{"formula": "LiScBaSSe2", "sg": "Cmcm", "xc": "HSE06 hybrid DFT", "cell volume per atom [Å^3/atom]": 23.4}
{"formula": "Ti2TaAl3", "sg": "P2/m", "xc": "EAM (force field)", "remark": "doubtful: it relaxed to a cell whose proportions differ from the given one's by over 8%", "cell volume per atom [Å^3/atom]": 17.5}